Simulation summary

Q: What does DFT (PBEsol) give for a sheet of ordered GaTe0.5Se0.5 (remark: doubtful)?
A: The conduction band minimum below the vacuum level is 3.83 eV.

Q: What does AM05 give for the (11-20) surface of K5Cl3Br2 (R-3m) (9.0 Å film)?
A: The conduction band minimum below the vacuum level is 0.73 eV.